Computed values

| Compound | Space group | Theory | Remark | Energy relative to the ordered F4̄3m structure [meV/atom] |
|---|---|---|---|---|
| ThRhAs | P4̄3m | AM05 | doubtful: it includes the strain energy of another functional's geometry | 563.6 |
| CaLaLiIn | P4̄3m | HSE06 hybrid DFT | doubtful: it includes the strain energy of another functional's geometry | 35.20 |
| MgScRhPt | P4₂/mmc | HSE06 hybrid DFT | doubtful: it includes the strain energy of another functional's geometry | -13.27 |
| MgZrRuRh | P-42m | r2SCAN meta-GGA | doubtful | 15.99 |
| MgHfPtZn | P-42m | HSE12s | doubtful: it includes the strain energy of another functional's geometry | 26.38 |
| LiNbCoAl | P-43m | DFT-LDA | doubtful: it includes the strain energy of another functional's geometry | 186.4 |
| NaCaIrH₆ | P4/nmm | optB88-vdW | - | 6.979 |
| LiMgPdSn | P4/nmm | PET-OMat-S (machine-learned potential) | - | 55.96 |
| VMnFeMg | P4₂/mmc | r²SCAN-L | doubtful: it includes the strain energy of another functional's geometry | 5.779 |
| NaSrHfNbO₆ | P4/nmm | GGA-PBEsol | - | 20.29 |
| TaCoNiGa | P4₂/mmc | r2SCAN meta-GGA | doubtful: it includes the strain energy of another functional's geometry | -64.44 |
| PdAgZnAl | P4/nmm | r2SCAN meta-GGA | doubtful | -15.58 |
| TiCoNiAl | P4/nmm | optB86b-vdW | doubtful: it includes the strain energy of another functional's geometry | 71.85 |
| BaPbHfNbO₆ | P4/nmm | vdW-DF-cx | doubtful: it includes the strain energy of another functional's geometry | 3.997 |
| TaTcIrAl | P4₂/mmc | PET-MAD-S 1.6 (machine-learned potential) | - | 37.35 |
| AuSnSb | P-43m | HSE06 hybrid DFT | doubtful: it includes the strain energy of another functional's geometry | 19.82 |